Computed values

a single Nb adatom at an A step (with a square microfacet) of Pd(111)
functional: transition-state theory on r2SCAN+rVV10 with PBEsol's prefactor
remark: this method missed its lab check on barriers; the adatom is metastable, as it's lower once it enters or rearranges the surface; the slab's magnetism may be an artefact; the prefactor is assumed, and may be tenfold off
per-path rate constant for interlayer exchange down the step at 25 °C: 2.1e+07 s⁻¹
per-path rate constant for interlayer exchange down the step at 100 °C: 2.4e+08 s⁻¹
per-path rate constant for interlayer exchange down the step at 250 °C: 4e+09 s⁻¹
per-path rate constant for interlayer exchange down the step at 400 °C: 1.9e+10 s⁻¹

single Pd adatom at a close-packed step of Cu(100)
functional: transition-state theory on PBEsol with r2SCAN+rVV10's prefactor
remark: the same calculation in r2SCAN+rVV10 missed its lab check on barriers; the prefactor is assumed, and may be tenfold off
per-path rate constant for interlayer exchange down the step at 25 °C: 20 s⁻¹
per-path rate constant for interlayer exchange down the step at 100 °C: 3500 s⁻¹
per-path rate constant for interlayer exchange down the step at 250 °C: 1.3e+06 s⁻¹
per-path rate constant for interlayer exchange down the step at 400 °C: 3.4e+07 s⁻¹